Computed values

Compound; Space group; Theory; Remark; top zone-centre optical mode [cm⁻¹]
cubic lead scandium niobate; Fm3̄m; r2SCAN; without LO-TO splitting; 838